crystal  symmetry  system  method  result
Cr₂HfAlN₄  P2/m, no. 10  -  PET-OMat-S (machine-learned potential)  B0 256 GPa
Na3CuI4  R-3m  at 1.5 GPa  GGA-PBE  relative change in volume ΔV/V0 -6.224 %
KNaTiO₃  C2/c, no. 15  +3% uniaxial strain along [010]  PET-OMAD-S (machine-learned potential)  energy difference ΔE with respect to the unstrained lattice 3.019 meV atom⁻¹; uniaxial stress (tension positive) 2.235 GPa
SiSn  Pm3̄m, no. 221  -  PET-OMat-S (machine-learned potential)  volume 22 Å³ per atom